the lanthanum tungsten nitride LaWN₃ (space group No. 63) was studied in PBEsol, where its volume equals 15 Å³/atom.
intermetallic TiTa₂Al₂ (space group No. 127) was studied in MACE-MPA-0 (machine-learned potential), where its volume equals 17 Å³/atom.